Calculated properties

LaOI in P4/nmm, no. 129 was studied in r2SCAN, where its magnetic moment equals 0.00 μB per atom. YCrF6 in R-3 was studied in r²SCAN+U, where its magnetic moment equals 0.00 μB per atom. Within r2SCAN, DyPd2Ga in Fm-3m, no. 225 (remark: 4f moments left out) is found to have a magnetic moment of 0.00 μB per atom. Within HSE06, Ca6Ge2Se3S5 in R3m is found to have a magnetic moment of 0.00 μB per atom.